Calculated properties

We ran r²SCAN+rVV10 on Rb3Bi2Br9 (P1) and found that its volume is 36 Å³/atom.
We ran the RPA on formation and cohesion (on PBEsol's orbitals) on cubic MgS$_{2}$ (No. 205) and found that its formation energy E$_{f}$ at the RPA level is -1.17 eV per atom and its RPA atomization energy per atom is 3.42 eV per atom.
We ran r2SCAN on tetragonal Mn$_{3}$Fe$_{5}$Co$_{8}$ (No. 123) and found that its magnetic moment is 2.3 μB/atom.
We ran r2SCAN on orthorhombic MnPtP (No. 62) and found that its largest local moment is 3.94 μB, its saturation magnetic polarisation J$_{s}$ is 1.05 T, its unsigned degree of spin polarisation at E$_{F}$ is 77 % and its ferromagnetic stabilization energy relative to the lowest competing magnetic order is 37 meV per magnetic atom.